Calculated properties

Compound & Space group & System & Functional & E_surf [J/m²] \\
\hline
GaIn3P4 (210) surface & P-43m & a half layer of InGa termination above P & r2SCAN & 1.02 \\